DFT results

Calculations on Lu<sub>3</sub>Te<sub>2</sub>SeH<sub>3</sub> (R32) with r2SCAN+rVV10 (remark: doubtful: it includes the strain energy of another functional's geometry) yield a formation energy referenced to the P-6m2 phases of LuTeH and LuSeH of 25.33 meV/atom.